With r²SCAN, we obtain for CaTiBr5 (C2/c) a volume of 31.5 Å³ per atom.
Calculations on orthorhombic K1 Li1 O4 Se1 (Imm2) (ordered Imm2 structure) with PBEsol yield a volume of 20.6 Å³ per atom.